With DFT-HSE06, we obtain for Rb$_{3}$Se$_{2}$S [P$\bar{6}$2m, no. 189] a computed smallest valence-to-conduction band separation at the same k-point of 2.18 eV and a computed band gap in the presence of spin-orbit coupling of 1.79 eV.

Calculations on Cu2SiTe3 [Cc] with r²SCAN+rVV10 yield a heat of formation of -0.09 eV per atom.